{"compound": "ZnInGaO4", "space_group": "R3m, #160", "system": "Rh_In center, ordered host, defect in charge state 0", "method": "r²SCAN", "distance from Rh to O (the 6 nearest O) [Å]": 2.09, "stretching force constant between Rh and O (the 6 nearest O) [eV/Å²]": 6.1}